{"compound": "wurtzite BP", "system": "(101̄0) facet, 5.5 Å film", "method": "PBE+D3(BJ)", "remark": "doubtful: it includes the strain energy of another functional's geometry", "specific surface energy [J/m^2]": 1.9}
{"compound": "ordered Cd₀.₅Hg₀.₅Te", "space_group": "P3m1", "system": "(112̄0) facet, 9.2 Å film", "method": "PBEsol+D3(BJ)", "CBM depth below vacuum [eV]": 3.8}